First-principles data

crystal; space group; case; method; result
CdGexSi1−xP2 (x = 0.75); I-42d, tetragonal; chemically disordered alloy; DFT (r2SCAN); "average Ge–P bond length 2.33 Å; average Si–P bond length 2.26 Å"
TixZr1−xS2 (x = 0.744); P-3m1, trigonal; chemically disordered alloy; r2SCAN+rVV10; "average Ti–S bond length 2.43 Å; average Zr–S bond length 2.54 Å"